DFT results

MS-PBEl predicts that Ag<sub>4</sub>CuIn in Amm2 has a density of states within about 0.2 eV of the Fermi energy of 0.291 states/eV per atom. DFT-PBEsol predicts that a (10-10)-oriented surface of MnCoGe in P-62m (5.3 Å film) has a density of states within about 0.2 eV of the Fermi energy of 0.755 states/eV per atom, a spin polarization around the Fermi energy of -14.75 % and a largest on-site spin moment of 3.417 Bohr magnetons. DFT (r2SCAN) gives CoPt<sub>2</sub> in I4/mmm a density of states within about 0.2 eV of the Fermi energy of 0.667 states/eV per atom, a mean Fermi speed of 5.480 10⁵ m/s, a spin polarization around the Fermi energy of -48.89 % and a largest on-site spin moment of 2.243 Bohr magnetons. BEEF-vdW gives a (100)-oriented surface of Co<sub>2</sub>PtNi<sub>4</sub> in Imm2 (6.3 Å film) a density of states within about 0.2 eV of the Fermi energy of 1.266 states/eV per atom, a spin polarization around the Fermi energy of -73.47 % and a largest on-site spin moment of 1.979 Bohr magnetons. hybrid DFT (HSE06) predicts that V5W4Cr in P4/mmm has a density of states within about 0.2 eV of the Fermi energy of 0.719 states/eV per atom. optB88-vdW predicts that the (100) surface of Ti3TaW4 in Cmm2 (4.7 Å film) has a density of states within about 0.2 eV of the Fermi energy of 1.222 states/eV per atom. DFT-PBEsol gives Ti<sub>4</sub>NiGaN<sub>2</sub> in P-6m2 a density of states within about 0.2 eV of the Fermi energy of 0.704 states/eV per atom, a polycrystalline shear modulus in the Voigt-Reuss-Hill approximation of 91.33 GPa, a Young's modulus (Voigt–Reuss–Hill average) of 235.0 GPa, a C11 of 316.1 GPa, a C12 of 119.9 GPa and a C13 of 114.8 GPa. DFT-PBEsol gives a (110)-oriented surface of Ti<sub>2</sub>VSn in P4/mmm (9.3 Å film) a density of states within about 0.2 eV of the Fermi energy of 1.381 states/eV per atom. MS-PBEl gives the (110) surface of FeAuSb4 in P2/m (6.3 Å film) a density of states within about 0.2 eV of the Fermi energy of 0.405 states/eV per atom. DFT (r2SCAN) predicts that a (100)-oriented surface of Y<sub>4</sub>ZnGa<sub>3</sub> in Imm2 (7.9 Å film) has a density of states within about 0.2 eV of the Fermi energy of 0.698 states/eV per atom. TM predicts that a (10-11)-oriented surface of Pd<sub>2</sub>AuSi<sub>4</sub> in R-3m (10.0 Å film) has a density of states within about 0.2 eV of the Fermi energy of 0.320 states/eV per atom. optB88-vdW predicts that a (001)-oriented surface of RuRh<sub>5</sub>Al<sub>6</sub> in Immm (6.3 Å film) (remark: doubtful) has a density of states within about 0.2 eV of the Fermi energy of 0.448 states/eV per atom. WC predicts that a (11-20)-oriented surface of InGa<sub>4</sub>Bi in P6/mmm (11.8 Å film) (remark: doubtful) has a density of states within about 0.2 eV of the Fermi energy of 0.472 states/eV per atom. SG4 predicts that a (010)-oriented surface of Pd<sub>3</sub>Ge in Pnma (7.8 Å film) has a density of states within about 0.2 eV of the Fermi energy of 0.499 states/eV per atom. hybrid DFT (HSE06) gives a (110)-oriented surface of MgZr<sub>2</sub>Mo in P4/mmm (4.8 Å film) a density of states within about 0.2 eV of the Fermi energy of 0.789 states/eV per atom. HISS gives Fe<sub>2</sub>PdAl<sub>2</sub>B<sub>2</sub> in Cmmm a density of states within about 0.2 eV of the Fermi energy of 0.137 states/eV per atom, a spin polarization around the Fermi energy of 2.68 % and a largest on-site spin moment of 2.169 Bohr magnetons.